First-principles data

Formula	Symmetry	Case	Method	Remark	Highest-frequency Γ mode without LO–TO splitting [1/cm]
titanium tantalum carbide TiTaC2	#59	ε_[100] = +0.8%, uniaxial	r2SCAN meta-GGA	without LO-TO splitting	667